Simulation summary

Zn2CaRb2Se3S (Cm) was studied in SevenNet-0 (machine-learned potential), where its polycrystalline transverse sound velocity equals 1.688 km s⁻¹ and its Debye temperature ΘD from the average sound velocity equals 183.8 K.
Within BEEF-vdW, BaSrTl4S4 (P2/m) is found to have a polycrystalline transverse sound velocity of 1.277 km s⁻¹ and a Debye temperature ΘD from the average sound velocity of 130.0 K.
intermetallic Ta2TiNb12 (I4/m) was studied in DFT-PBEsol, where its polycrystalline transverse sound velocity equals 2.020 km s⁻¹ and its Debye temperature ΘD from the average sound velocity equals 262.4 K.
Hg8S6TeSe (Cm) was studied in PET-MAD-S 1.6 (machine-learned potential), where its polycrystalline transverse sound velocity equals 1.288 km s⁻¹ and its Debye temperature ΘD from the average sound velocity equals 143.3 K.
Pd6Cu3AgSb2 (palladium copper silver antimonide) (Cm) was studied in PET-OMAD-S (machine-learned potential), where its polycrystalline transverse sound velocity equals 2.069 km s⁻¹ and its Debye temperature ΘD from the average sound velocity equals 281.6 K.
Within DFT-PBEsol, Cs3RbAu4O4 (cesium rubidium gold oxide) (Imm2) is found to have a polycrystalline transverse sound velocity of 1.195 km s⁻¹ and a Debye temperature ΘD from the average sound velocity of 135.5 K.
Within DFT-PBEsol, intermetallic Rh2Ni3 (R-3m) is found to have a polycrystalline transverse sound velocity of 3.383 km s⁻¹ and a Debye temperature ΘD from the average sound velocity of 491.5 K.
Within PET-OMat-S (machine-learned potential), intermetallic Mg3ZnLa4Sn4 (C2/m) is found to have a polycrystalline transverse sound velocity of 2.345 km s⁻¹ and a Debye temperature ΘD from the average sound velocity of 253.7 K.
Within MACE-MPA-0 (machine-learned potential), intermetallic Zr4Ir4Fe3Co (P2/m) is found to have a polycrystalline transverse sound velocity of 2.517 km s⁻¹ and a Debye temperature ΘD from the average sound velocity of 334.3 K.
Within SevenNet-l3i5 (machine-learned potential), InPbCsBr5Cl (P1) is found to have a polycrystalline transverse sound velocity of 0.966 km s⁻¹ and a Debye temperature ΘD from the average sound velocity of 91.37 K.
Rb2Li4Ac2Bi3Sb (Cm) was studied in DFT-r2SCAN, where its polycrystalline transverse sound velocity equals 1.811 km s⁻¹ and its Debye temperature ΘD from the average sound velocity equals 184.5 K.
MgZnAgF5 (magnesium zinc silver fluoride) (Cmc21) was studied in PET-MAD-S 1.6 (machine-learned potential), where its polycrystalline transverse sound velocity equals 2.271 km s⁻¹ and its Debye temperature ΘD from the average sound velocity equals 326.7 K.
intermetallic Hf2V3W4 (Immm) was studied in PET-MAD-S 1.6 (machine-learned potential), where its polycrystalline transverse sound velocity equals 2.167 km s⁻¹ and its Debye temperature ΘD from the average sound velocity equals 285.6 K.
Ti3Pt3Ge2Si (Imm2) was studied in DFT-PBEsol, where its polycrystalline transverse sound velocity equals 2.627 km s⁻¹ and its Debye temperature ΘD from the average sound velocity equals 340.6 K.
Within PET-OMat-S (machine-learned potential), intermetallic HfFeNi4 (R3m) is found to have a polycrystalline transverse sound velocity of 2.740 km s⁻¹ and a Debye temperature ΘD from the average sound velocity of 392.1 K.
Within PET-OMat-S (machine-learned potential), Ga8PtNiIr2Sr4 (Cm) is found to have a polycrystalline transverse sound velocity of 1.769 km s⁻¹ and a Debye temperature ΘD from the average sound velocity of 212.0 K.
Within DFT-PBEsol, intermetallic Mo2RhNi (Pmmm) is found to have a polycrystalline transverse sound velocity of 3.471 km s⁻¹ and a Debye temperature ΘD from the average sound velocity of 484.2 K.
Y2IrSi (yttrium iridium silicide) (Amm2) was studied in DFT-PBEsol, where its polycrystalline transverse sound velocity equals 2.069 km s⁻¹ and its Debye temperature ΘD from the average sound velocity equals 250.0 K.
KLiCu2Cl4 (I222) was studied in DFT-PBEsol, where its polycrystalline transverse sound velocity equals 1.548 km s⁻¹ and its Debye temperature ΘD from the average sound velocity equals 181.0 K.
Within PET-OMAD-S (machine-learned potential), intermetallic Ta3TiV6W2 (R3m) is found to have a polycrystalline transverse sound velocity of 2.153 km s⁻¹ and a Debye temperature ΘD from the average sound velocity of 292.1 K.
Pb3STeSe (C2/m) was studied in DFT-r2SCAN, where its polycrystalline transverse sound velocity equals 1.849 km s⁻¹ and its Debye temperature ΘD from the average sound velocity equals 196.6 K.
Hf4TaMo3Ge4 (hafnium tantalum molybdenum germanide) (Pm) was studied in MACE-MPA-0 (machine-learned potential), where its polycrystalline transverse sound velocity equals 2.789 km s⁻¹ and its Debye temperature ΘD from the average sound velocity equals 357.9 K.
InSc3Si4O14 (R-3m) was studied in DFT-PBEsol, where its polycrystalline transverse sound velocity equals 5.459 km s⁻¹ and its Debye temperature ΘD from the average sound velocity equals 861.0 K.
Within DFT-PBEsol, Mn4AlSnC2 (manganese aluminum tin carbide) (P-6m2) (remark: not the ground state) is found to have a polycrystalline transverse sound velocity of 3.540 km s⁻¹ and a Debye temperature ΘD from the average sound velocity of 520.2 K.
PoSe3 (Im-3m) was studied in PET-MAD-S 1.6 (machine-learned potential), where its polycrystalline transverse sound velocity equals 1.453 km s⁻¹ and its Debye temperature ΘD from the average sound velocity equals 165.2 K.
Within DFT-PBEsol, In2Cu2SeS3 (C2) is found to have a polycrystalline transverse sound velocity of 2.237 km s⁻¹ and a Debye temperature ΘD from the average sound velocity of 268.9 K.
Within PET-MAD-S 1.6 (machine-learned potential), Zn2HgCdTe2Se2 (Pm) is found to have a polycrystalline transverse sound velocity of 1.708 km s⁻¹ and a Debye temperature ΘD from the average sound velocity of 186.1 K.
Within DFT-PBEsol, intermetallic Rh5CoAl4 (P4/mmm) is found to have a polycrystalline transverse sound velocity of 3.506 km s⁻¹ and a Debye temperature ΘD from the average sound velocity of 495.3 K.
Within rigid-ion Morse (force field), Mg4SiGeO8 (F-43m) is found to have a polycrystalline transverse sound velocity of 4.816 km s⁻¹ and a Debye temperature ΘD from the average sound velocity of 740.6 K.
Zn3Cd3TeS3Se2 (Cm) was studied in Stillinger-Weber (force field), where its polycrystalline transverse sound velocity equals 2.624 km s⁻¹ and its Debye temperature ΘD from the average sound velocity equals 298.9 K.
intermetallic CoNi5Al9 (R3) was studied in PET-OMat-S (machine-learned potential), where its polycrystalline transverse sound velocity equals 4.110 km s⁻¹ and its Debye temperature ΘD from the average sound velocity equals 566.4 K.
In4Na4As3P (P1) was studied in DFT-r2SCAN, where its polycrystalline transverse sound velocity equals 1.905 km s⁻¹ and its Debye temperature ΘD from the average sound velocity equals 212.4 K.